crystal; space group; system; functional; result
Hg2SeS; No. 156; -; r2SCAN+rVV10; bulk modulus B0 56 GPa
Ba8Sr8Ti15SiO48; No. 107; -; r2SCANh; net magnetic moment μ 0.0 Bohr magnetons per atom
Sc4Mg3; I4/mmm; -; r2SCAN+rVV10; bulk modulus B0 53 GPa
BaAlBO4; Cm; Cu on Al's site; the study of a defect (r2SCAN, against HSE06's band edges); ΔEf of the defect at midgap under optimal growth conditions for its formation 1.11 eV
Sr3CaMg8(PO4)8; No. 147; -; PBE0; net magnetic moment μ 0.0 Bohr magnetons per atom
In2V2O7; No. 2; -; r2SCAN+U; calculated lowest direct bandgap 0.51 eV
(100) B2 OsAl surface; -; -; DFT-r2SCAN; work function φ 4.1 eV
CaLaPd2In4; No. 38; neutral V_La, La-rich limit; DFT-r2SCAN; defect formation enthalpy ΔHf 2.6 eV
wurtz-stannite Li2CdGeO4; -; -; DFT-r2SCAN; bulk modulus B0 83 GPa
Ta3AlC2; P63/mmc; (0001) surface, slab: large; BEEF-vdW, on RPBE's structures; ΔE_CO* (BEEF-vdW) -2.40 eV
SrMo(PO4)2; No. 12; -; r2SCAN+U; "shear modulus 42 GPa; modulus of elasticity in tension 106 GPa"
mu-Nb6Co7; No. 166; -; DFT-PBEsol; bulk modulus B0 237 GPa